DFT results

| formula | symmetry | case | method | relative energy taking the P21/m atomic ordering with 30% unlike-species pairs as zero [meV/atom] |
|---|---|---|---|---|
| HfTi3Si4 | #31 | Pmn21 ordering, 40% unlike pairs | MACE-MPA-0 (machine-learned potential) | 0.245 |